Calculations on O$_2$Sn (P2$_1$/c, monoclinic) with hybrid DFT (HSE06) yield a calculated E$_{gap}$ of 3.11 eV. Experimentally, O2Sn (P42/mnm) has a band gap of 3.7 eV (n-type).

Calculations on Hf$_2$O$_6$Ti (P2$_1$/c, monoclinic) with hybrid DFT (HSE06) yield a calculated E$_{gap}$ of 4.49 eV.